Simulation summary

[HSE] β-trisilicon tetranitride (space group P63/m), Tc substitutional on Si, net spin 2 μB at charge -3 and 3 μB at charge -4, in a metastable form at charge -3 (remark: one charge is never the lowest (negative U); a lower electronic state was found; an unsure charge correction; one vibration describes it poorly; such values missed their lab check): dimensionless Huang–Rhys coupling constant S for the defect relaxing in charge state -3 from its charge -4 geometry = 24, ħΩ (charge -3, -3/-4 configuration coordinate) = 51 meV, dimensionless Huang–Rhys coupling constant S for the defect relaxing in charge state -4 from its charge -3 geometry = 20, ħΩ (charge -4, -3/-4 configuration coordinate) = 56 meV, emission FWHM at 0 K for electron capture in charge state -3 = 0.45 eV, spectral width of the emission at T = 0 K (h⁺ capture, initial q = -4) = 0.45 eV
[HISS] α-gallium mononitride, P substitutional on N complexed with the F interstitial, net spin 0 μB at charge +1 and 1 μB at charge 0 (remark: one charge is never the lowest (negative U); one vibration describes it poorly; such values missed their lab check): dimensionless Huang–Rhys coupling constant S for the defect relaxing in charge state +1 from its charge 0 geometry = 77, ħΩ (charge +1, +1/0 configuration coordinate) = 24 meV, dimensionless Huang–Rhys coupling constant S for the defect relaxing in charge state 0 from its charge +1 geometry = 66, ħΩ (charge 0, +1/0 configuration coordinate) = 32 meV
[r²SCAN] HfZrO4 (space group Pc), interstitial N, net spin 1 μB at charge 0 and 0 μB at charge -1 (remark: one vibration describes it poorly; such values missed their lab check): dimensionless Huang–Rhys coupling constant S for the defect relaxing in charge state 0 from its charge -1 geometry = 50, ħΩ (charge 0, 0/-1 configuration coordinate) = 27 meV, dimensionless Huang–Rhys coupling constant S for the defect relaxing in charge state -1 from its charge 0 geometry = 37, ħΩ (charge -1, 0/-1 configuration coordinate) = 39 meV, emission FWHM at 0 K for electron capture in charge state 0 = 0.39 eV
[DD-r2SCAN] ZnTe (space group F-43m), interstitial H, net spin 1 μB at charge 0 and 0 μB at charge -1 (remark: one charge is never the lowest (negative U); one vibration describes it poorly; from an extrapolated curve; such values missed their lab check): dimensionless Huang–Rhys coupling constant S for the defect relaxing in charge state 0 from its charge -1 geometry = 59
[HISS] α-quartz silicon(IV) oxide, Zr substitutional on Si complexed with a Zr substitutional on Si, net spin 0 μB at charge 0 and 1 μB at charge -1, in a metastable form at charge -1 (remark: the same atoms are lower as another defect; the pair isn't bound at some charges; one vibration describes it poorly; such values missed their lab check): dimensionless Huang–Rhys coupling constant S for the defect relaxing in charge state 0 from its charge -1 geometry = 84, ħΩ (charge 0, 0/-1 configuration coordinate) = 14 meV, dimensionless Huang–Rhys coupling constant S for the defect relaxing in charge state -1 from its charge 0 geometry = 60, ħΩ (charge -1, 0/-1 configuration coordinate) = 18 meV, spectral width of the emission at T = 0 K (h⁺ capture, initial q = -1) = 0.54 eV
[DD-r2SCAN] 4H-carborundum (space group P63mc), Mg substitutional on Si complexed with the F interstitial, on the quasi-cubic site of Si, net spin 1 μB at charge 0 and 0 μB at charge -1 (remark: one vibration describes it poorly; such values missed their lab check): dimensionless Huang–Rhys coupling constant S for the defect relaxing in charge state 0 from its charge -1 geometry = 13, ħΩ (charge 0, 0/-1 configuration coordinate) = 31 meV, dimensionless Huang–Rhys coupling constant S for the defect relaxing in charge state -1 from its charge 0 geometry = 17, ħΩ (charge -1, 0/-1 configuration coordinate) = 26 meV, emission FWHM at 0 K for electron capture in charge state 0 = 0.32 eV
[r²SCAN] alpha-aluminum(III) oxide, Ni interstitial, net spin 1 μB at charge -1 and 0 μB at charge -2 (remark: one charge is never the lowest (negative U); one vibration describes it poorly; from an extrapolated curve; such values missed their lab check): dimensionless Huang–Rhys coupling constant S for the defect relaxing in charge state -2 from its charge -1 geometry = 32
[DD-r2SCAN] cubic yttrium sesquioxide (space group Ia-3), Ge substitutional on Y, on the Y site with 6 O neighbours at a mean 2.28 Å, net spin 0 μB at charge +1 and 1 μB at charge 0 (remark: one charge is never the lowest (negative U); one vibration describes it poorly; such values missed their lab check): dimensionless Huang–Rhys coupling constant S for the defect relaxing in charge state +1 from its charge 0 geometry = 39, ħΩ (charge +1, +1/0 configuration coordinate) = 69 meV, ħΩ (charge 0, +1/0 configuration coordinate) = 26 meV